amorphous SiO$_{2}$ with 4.1×10¹⁴ OH/cm², reaction O-H* + SiH2I2 → O-SiHI2* + H2 at a full inhibitor layer of (dimethylamino)trimethylsilane (bound by SiMe3(NMe2) + H* → SiC3H9* + C2H7N; 2.8 per nm²), lateral cell area: 1.45 nm² / optB88-vdW//r2SCAN+rVV10 (remark: not checked against measurements; one patch of a glass that a learned potential made; the slab has a lower form) / E$_{TS}$ relative to the separated reactants: 1.77 eV / activation energy E$_{a}$ referenced to the adsorbed state: 2.34 eV / change in transition-state energy due to the inhibitor (inhibited − uninhibited, most favorable site on each): 1.23 eV / reaction energy before product desorption, relative to the separated reactants: -0.53 eV / overall energy change of reaction from isolated reactants to isolated products: -0.53 eV
bare TiN(100), reaction [C4H7O2]* + Mo(CO)6 → [C4H7O2]Mo(CO)5* + CO at a full inhibitor layer of butanoic acid (bound by nPrCOOH → C4H7O2* + ½ H2; 5.6 per nm²), 1.78 nm² cell / r2SCAN+rVV10 (remark: not checked against measurements; from a constrained structure, not a true saddle) / E$_{TS}$ relative to the separated reactants: 5.50 eV / activation energy E$_{a}$ referenced to the adsorbed state: 5.98 eV
bare (110) face of tungsten, reaction Hf(NMe2)4 → C8H23HfN4* + H* (by C-H scission; Hf(NMe2)4 = tetrakis(dimethylamido)hafnium) at a full inhibitor layer of phenol (bound by phenol → C6H5O* + ½ H2; 2.7 per nm²), less one molecule per cell,, lateral cell area: 1.48 nm² / optB88-vdW//r2SCAN+rVV10 (remark: not checked against measurements; an unconfirmed saddle) / E$_{TS}$ relative to the separated reactants: -0.43 eV / change in transition-state energy due to the inhibitor (inhibited − uninhibited, most favorable site on each): 2.50 eV
amorphous HfO$_{2}$ with 6.7×10¹⁴ OH/cm², reaction [C6H5N]H* + Y(MeCp)3 → [C6H5N]Y(MeCp)2* + MeCpH (Y(MeCp)3 = tris(methylcyclopentadienyl)yttrium) at a full inhibitor layer of aniline (bound by aniline + OH* → C6H6N* + H2O; 4.2 per nm²), less one molecule per cell,, lateral cell area: 1.19 nm² / r2SCAN+rVV10 (remark: not checked against measurements; an unconfirmed saddle; one patch of a glass that a learned potential made) / E$_{TS}$ relative to the separated reactants: 1.36 eV / activation energy E$_{a}$ referenced to the adsorbed state: 2.35 eV
bare (110) face of copper, reaction Ru(tmm)(CO)3 → Ru(tmm)(CO)2* + CO* (Ru(tmm)(CO)3 = tricarbonyl(trimethylenemethane)ruthenium) at a full inhibitor layer of aniline (bound by aniline → C6H6N* + ½ H2; 3.7 per nm²), lateral cell area: 1.08 nm² / rev-vdW-DF2//r2SCAN+rVV10 (remark: not checked against measurements; from a constrained structure, not a true saddle) / E$_{TS}$ relative to the separated reactants: 0.90 eV / activation energy E$_{a}$ referenced to the adsorbed state: 1.42 eV / change in transition-state energy due to the inhibitor (inhibited − uninhibited, most favorable site on each): 2.14 eV
distorted cubic TaN(100), bare, reaction Ru(dmbd)(CO)3 → C9H9O3Ru* + H* (by C-H scission, on the surface's metal atoms; Ru(dmbd)(CO)3 = tricarbonyl(2,3-dimethylbutadiene)ruthenium), lateral cell area: 1.54 nm² / rev-vdW-DF2//r2SCAN+rVV10 (remark: r2SCAN+rVV10 missed its lab check on barriers; a structure isn't fully relaxed; its electronic state is in doubt; other bonds change too; the ideal slab's distortion is peculiar to this cell) / E$_{TS}$ relative to the separated reactants: -1.71 eV
Si(100)-(2×1) with one Si–NH$_{2}$ and one Si–H per dimer and all Si–NH$_{2}$ sites along the same edge of the row, reaction [C4H9S]* + MoO2Cl2 → Cl* + [C4H9S]MoO2Cl at a full inhibitor layer of butanethiol (bound by BuSH + NH2* → C4H9S* + NH3; 3.4 per nm²), lateral cell area: 1.18 nm² / HSE06-D3(BJ)//r2SCAN+rVV10 (remark: not checked against measurements; an unconfirmed saddle) / E$_{TS}$ relative to the separated reactants: 0.64 eV / activation energy E$_{a}$ referenced to the adsorbed state: 1.15 eV
amorphous Si$_{3}$N$_{4}$, surface groups: 4.3 NH$_{2}$/nm² + 4.3 NH/nm², reaction Mo(CO)6 → MoC6O6(NH2)* (in which the surface's Si-N bond parts, with what it took from the surface in brackets) at a full inhibitor layer of octylphosphonic acid (bound by OctPO3H2 + NH2* → PC8H18O3* + NH3; 4.3 per nm²), lateral cell area: 1.16 nm² / HSE06-D3(BJ)//r2SCAN+rVV10 (remark: not checked against measurements; from a constrained structure, not a true saddle; its edge-sharing tetrahedra may be unusually reactive; one patch of a glass that a learned potential made; other bonds change too; the slab has a lower form) / E$_{TS}$ relative to the separated reactants: 7.86 eV / activation energy E$_{a}$ referenced to the adsorbed state: 8.38 eV / change in transition-state energy due to the inhibitor (inhibited − uninhibited, most favorable site on each): 6.98 eV
amorphous Al2O3 with 7.2 OH per nm², reaction C10H23OSi* + H2 → C10H24OSi + H* at a full inhibitor layer of (dimethylamino)dimethyl(octyl)silane (bound by SiMe2(nOct)(NMe2) + H* → SiC10H23* + C2H7N; 2.7 per nm²), 1.11 nm² cell / HSE06-D3(BJ)//r2SCAN+rVV10 (remark: r2SCAN+rVV10 missed its lab check on layers' densities and losses; crowded by its periodic images; one patch of a glass that a learned potential made; the slab has a lower form) / E$_{TS}$ relative to the separated reactants: 1.63 eV
bare (111) face of platinum, reaction [C5H4N]* + MoCl5 → Cl* + [C5H4N]MoCl4* at a full inhibitor layer of pyridine (bound by pyridine → C5H4N* + ½ H2; 4.2 per nm²), lateral cell area: 1.67 nm² / r2SCAN+rVV10 (remark: not checked against measurements; from a constrained structure, not a true saddle) / E$_{TS}$ relative to the separated reactants: -0.86 eV
bare (0001) face of ruthenium, reaction Ru(tmm)(CO)3 → Ru(tmm)(CO)3* (between the inhibitors; Ru(tmm)(CO)3 = tricarbonyl(trimethylenemethane)ruthenium) at a full inhibitor layer of acetone (bound by acetone → C3H5O* + ½ H2; 4.4 per nm²), less one molecule per cell,, lateral cell area: 1.57 nm² / rev-vdW-DF2//r2SCAN+rVV10 (remark: not checked against measurements; a lower path may exist; the inhibitors move aside, over an unknown barrier; the top may be a constrained point on the way into the layer) / E$_{TS}$ relative to the separated reactants: 0.24 eV / activation energy E$_{a}$ referenced to the adsorbed state: 0.90 eV
bare NiAl(110), reaction MoO2Cl2 → MoOCl2* + O* at a full inhibitor layer of aniline (bound by aniline → C6H6N* + ½ H2; 4.3 per nm²), 0.92 nm² cell / rev-vdW-DF2//r2SCAN+rVV10 (remark: not checked against measurements; from a constrained structure, not a true saddle; the inhibitors move aside, over an unknown barrier; the top may be a constrained point on the way into the layer) / E$_{TS}$ relative to the separated reactants: 1.02 eV / change in transition-state energy due to the inhibitor (inhibited − uninhibited, most favorable site on each): 2.66 eV